Simulation summary

MGGAC predicts that 1T-VSe2 (under uniaxial strain of -2% in the [0001] direction) has an electronic DOS in a window of about ±0.2 eV centered on the Fermi energy of 0.522 states/eV per atom, an average electron speed at the Fermi level of 2.042 10⁵ m/s, a spin polarization near the Fermi level of 84.32 % and a maximum local spin moment of 1.374 μB.
PBEsol gives hexagonal FeCo4Mn (P6/mmm) (remark: doubtful) an electronic DOS in a window of about ±0.2 eV centered on the Fermi energy of 1.016 states/eV per atom, a spin polarization near the Fermi level of -32.54 % and a maximum local spin moment of 2.773 μB.
rev-vdW-DF2 gives tetragonal Ba2ZnCu (P4/mmm) (constrained to the Ba2AuCu lattice) an electronic DOS in a window of about ±0.2 eV centered on the Fermi energy of 1.091 states/eV per atom.
PBEsol gives trigonal HfTi3Ga2 (P-3m1) an electronic DOS in a window of about ±0.2 eV centered on the Fermi energy of 1.076 states/eV per atom, a shear modulus (VRH average) of 68.82 GPa, a modulus of elasticity (Hill average) of 175.2 GPa, an elastic tensor component C11 of 228.2 GPa, an elastic tensor component C12 of 107.5 GPa and an elastic tensor component C13 of 68.90 GPa.